DFT results

When HfSnS4 (P2_1/m) (on the lattice of HfTiS4) is calculated with LDA (VWN), the computed bandgap is 0.00 eV.
When HfZrNi2Al2 (P-62m) is calculated with PET-OMat-S (machine-learned potential), the lowest optical-branch frequency at the BZ center (negative for an imaginary mode) is -25.99 cm⁻¹.
When ScInGaN3 (Imm2) is calculated with GGA-PBEsol, the lowest optical-branch frequency at the BZ center (negative for an imaginary mode) is 113.9 cm⁻¹, the mean high-frequency relative permittivity is 6.972 and the isotropically averaged refractive index n(λ → ∞) is 2.640.
We ran GGA-PBEsol on Ga5AlN6 (Cm) (-1.6% biaxial strain in the (001) plane) and found that its lattice constant a is 11.49 Å, its unit-cell parameter b is 3.119 Å, its lattice constant c is 7.611 Å, its crystallographic density D_x is 5.790 g/cc, its nearest-neighbor distance averaged over all atoms is 1.914 Å and its minimum first-shell coordination distance d_min of Al is 1.885 Å.